{"compound": "SnPt2S4Se2", "space_group": "P3m1", "system": "-0.75% biaxial strain in the (0001) plane", "method": "rev-vdW-DF2", "mean electron effective mass [electron masses]": 0.50}
{"compound": "BaAg₂GeSSe₃", "space_group": "No. 8", "system": "-1.5% uniaxial strain parallel to [100]", "method": "GGA-PBEsol", "volume [Å³ per atom]": 24.9}